At the r²SCAN+U level, PtVO4 (Pc) shows a K0 of 240 GPa.
At the PBEsol level, Au5Si3 (Pnc2) shows a K0 of 119 GPa.
According to r²SCAN+U, GeV2O6 (P-1) has a K0 of 153 GPa.
At the r2SCAN level, Hf2Ta2C2AsP (R3m) shows a K0 of 216 GPa.
At the r²SCAN+rVV10 level, Bi2GeTeO8 (P-1) shows a K0 of 127 GPa.
At the r²SCAN+U level, FeAuO2 (R-3m) shows a K0 of 165 GPa.
At the r2SCAN level, LiVF6 (R-3) shows a K0 of 16 GPa.
At the r²SCAN+rVV10 level, K2AgInP2 (Ibam) shows a K0 of 36 GPa.